DFT results

At the HSE06 level, interstitial O in wurtzite ZnO (P63mc) (charge +1, spin 1/2, about C1 symmetry, nucleus: Zn with 4 O at 1.97 to 1.98 Å, 2.92 Å from the atom with the most spin) (remark: the isotropic part lacks core polarization) shows a principal ⁶⁷Zn hyperfine value (smallest in size) of -0.79 MHz, a principal ⁶⁷Zn hyperfine value (middle in size) of -1.42 MHz and a principal ⁶⁷Zn hyperfine value (largest in size) of -1.48 MHz.
At the transition-state theory on PBEsol with r2SCAN+rVV10's prefactor level, a single Rh adatom at a close-packed step on the W(110) surface (remark: the same calculation in r2SCAN+rVV10 missed its lab check on barriers) shows a rate per path of hopping along the step's foot (25 °C) of 1700 s⁻¹, a rate per path of hopping along the step's foot (100 °C) of 120000 s⁻¹, a rate per path of hopping along the step's foot (250 °C) of 1.6e+07 s⁻¹ and a rate per path of hopping along the step's foot (400 °C) of 2.5e+08 s⁻¹.
At the DD-RSH-CAM level, As_O in HfO2 (P42/nmc) (remark: this method missed its lab check) shows a transition level above valence band (+5/+1) of 4.10 eV, a transition level below conduction band (+5/+1) of 3.21 eV, a transition level above valence band (+1/-1) of 4.24 eV and a transition level below conduction band (+1/-1) of 3.08 eV.
According to ωB97M-V//ωB97X-D3(BJ), gaseous LaMe2 (name: dimethyllanthanum) has a La 6s share of the extra electron's orbital in the relaxed anion of 67 %, a La 5d share of the extra electron's orbital in the relaxed anion of 19 %, a share of the extra electron's orbital in the relaxed anion that lies outside the free atoms' occupied shells of 13 % and a root-mean-square radius of the extra electron's orbital in the relaxed anion of 3.0 Å.
At the RPBE//rev-vdW-DF2 level, the reaction Ru(acac)* → Ru* + acac* on Ru(10-15) (acac: acetylacetonate) (remark: this method puts whole depositions too far uphill) shows a reaction energy (each species adsorbed separately) of -0.24 eV.
According to optB88-vdW//r2SCAN+rVV10, the reaction F* + SiMe3(NMe2) → NMe2* + SiMe3F (SiMe3(NMe2) = (dimethylamino)trimethylsilane) on amorphous Al2O3 bearing 7.2 fluorine atoms per square nanometer (surface cell area 1.11 nm²) (remark: r2SCAN+rVV10 missed its lab check on barriers; one patch of a glass that a learned potential made; other bonds change too; the slab has a lower form) has an activation barrier (from the adsorbed state) of 1.82 eV and a transition-state energy (relative to the separated reactants) of -0.21 eV.
According to r2SCAN, fcc Cu(111) roughened by a half-monolayer strip of its own atoms between two straight steps (terraces ~13.1 Å wide, 66 Å² lateral cell) (remark: not checked against measurements) has a fraction of reflected electrons that keep their in-plane wavevector of 0.27 and a fraction of electrons reflected into another band of 0.00.
At the RPBE//rev-vdW-DF2 level, the (102) surface of PtSi (Pnma) (outer planes as cut: Pt/Pt/Si/Pt at depths of 0.0/0.6/1.2/1.3 Å, axes: 5.7 × 3.6 × 6.0 Å) (remark: not checked against measurements) shows a work function of 4.5 eV. When PtSi (Pnma) is measured, the work function is 5.4 eV (approximate mid-value of reported values).
At the HSE06 level, an O vacancy with added N near the interface of amorphous Al2O3 on bixbyite In2O3(001) (7.3 Å into the bixbyite In2O3 from interface 1) (remark: one site in one model; includes a wider rearrangement of the stack; this method missed its lab check) shows a transition level above valence band of bixbyite In2O3 (+3/+2) of 1.07 eV.
At the scalar-relativistic r2SCAN level, an isolated neutral Zr–Pd atom pair (lowest-lying state found, central collision (b = 0), energy in the centre-of-mass frame) (remark: not checked against measurements; r2SCAN's free Zr atom has a configuration that isn't the lowest in CCSD(T)) shows a distance of closest approach (at 1 eV) of 1.759 Å, a distance of closest approach (at 3 eV) of 1.693 Å, a distance of closest approach (at 10 eV) of 1.555 Å, a distance of closest approach (at 30 eV) of 1.370 Å, a distance of closest approach (at 100 eV) of 1.130 Å and a distance of closest approach (at 300 eV) of 0.910 Å.
At the r2SCAN level, densified a-SiO2 with one extra Na atom (charge state q = +1, electron chemical potential at midgap, average over the cells' most stable sites) (remark: not checked against measurements; the glass is a bond-switching model) shows a solution energy (against bulk Na) of -1.93 eV and a solution energy (against a free Na atom) of -3.00 eV.
According to PBEsol, t-ZrO2:Zn (P42/nmc) with 9.38% Zn on the cation sublattice and 4.69% charge-compensating V_O on the O sublattice (fully relaxed, single Zr29Zn3O61 SQS) (remark: not checked against measurements; the tetragonal cell is distorted, and is tetragonal only on average) has a shortest edge of the pseudocubic cell of 5.087 Å, a middle edge of the pseudocubic cell of 5.104 Å and a longest edge of the pseudocubic cell of 5.123 Å.
At the HSE06 + one-dimensional multiphonon theory level, Te_O in monoclinic Ga2O3 (O site in a shell of 3 Ga, mean radius 1.91 Å, charge states +2 and +1 with net moments of 0 μB and 1 μB respectively) (remark: a lower electronic state was found; one charge is never the lowest (negative U); one vibration describes it poorly; from an extrapolated curve; other routes probably dominate; such values missed their lab check badly, and real capture can be far faster) shows a direct multiphonon capture cross-section at 300 K (electron capture at charge +2) of 3.3e-15 cm², a direct multiphonon capture cross-section at 150 K (electron capture at charge +2) of 7e-15 cm², a direct multiphonon capture cross-section at 450 K (electron capture at charge +2) of 2e-15 cm², a direct multiphonon capture coefficient at 300 K (electron capture at charge +2) of 7.4e-08 cm³/s and an activation energy of the capture cross-section near 300 K (electron capture at charge +2) of -0.03 eV.
At the r2SCAN+rVV10//rev-vdW-DF2 level, the reaction Ni(tmeda)Cl2(g) + 2 SiH3N(CH3)2(g) → NiSi(s) + tmeda(g) + 2 CH3NCH2(g) + SiCl2(g) + 4 H2(g) (tmeda: tetramethylethylenediamine) (remark: this method missed its lab check, putting depositions too far uphill) shows an electronic reaction energy of 3.62 eV, a reaction free energy with each gas at 1 bar (200 °C) of -0.26 eV, a reaction free energy with each gas at 1 bar (300 °C) of -0.94 eV and a reaction free energy with each gas at 1 bar (400 °C) of -1.63 eV.
At the PBEsol level, P21/c ZrO2 with 18.8% of the cations replaced by Cr, charge-balanced by O vacancies at 4.69% site concentration (fully relaxed, single Zr26Cr6O61 SQS) (remark: not checked against measurements) shows a shortest edge of the pseudocubic cell of 5.099 Å, a middle edge of the pseudocubic cell of 5.117 Å and a longest edge of the pseudocubic cell of 5.265 Å.
According to r2SCAN, an O atom (bonded to 1 In and 3 Zn; 2.74 Å from the defect) at an O vacancy (charge 0; the missing O was bonded to 1 In, 1 Ga and 2 Zn; nearest metals Zn at 1.5 Å, Ga at 1.7 Å, In at 1.9 Å, Zn at 2.6 Å and Zn at 3.6 Å) in In-Ga-Zn oxide (amorphous, 2:1:2 metal atomic ratio) (remark: such values missed their lab check; a learned potential made the glass) has a quadrupole coupling C_Q of ¹⁷O of 2.20 MHz and a field-gradient asymmetry η of 0.67.